First-principles data

r²SCAN run on InGaZnO4 (amorphous, low density, 5.53 g/cm³), In atom (with a share of the trapped electrons; neighbours O at 2.17, 2.20, 2.25, 2.31 and 2.39 Å; nearest metal In at 3.14 Å; 1.89 Å from the defect) at an O vacancy (charge 0; the missing O was bonded to 2 In and 1 Zn; nearest metals In at 1.6 Å, In at 1.9 Å, Zn at 3.4 Å, Zn at 3.4 Å and Zn at 3.5 Å) (remark: not checked against measurements; a learned potential made the glass; with the core hole its sign may differ) finished: initial-state In 1s core-level shift (CLS) from the mean In binding energy in the defect-free film = 0.57 eV, In 1s BE shift (initial state only, same atom, defective minus pristine) = 0.76 eV